Calculations on Sb (P6$_3$/mmc, #194) with r2SCAN+SOC yield a density of states within about 0.4 eV of the Fermi energy of 0.620 states/eV per atom.
Calculations on Sc3InN4 (P-43m) (-0.5% biaxial strain in the (111) plane) with rev-vdW-DF2 yield an electron effective mass of 0.32 m_0.
With PET-OMat-S (machine-learned potential), we obtain for YInAlN3 (Imm2) a V/N of 12 Å³ per atom.
With GGA-PBE, we obtain for rhombohedral KIO3 (R3m) (started as R3m) an enthalpy of formation of -0.9 eV atom⁻¹. Experimentally, KIO3 (P1) has a formation enthalpy of -508.4 kJ/mol, or -1.054 eV/atom (298 K).